DFT results

Cs5Au6 [P4/mmm, tetragonal], (110)-oriented surface / DFT-r2SCAN / work function φ: 2.02 eV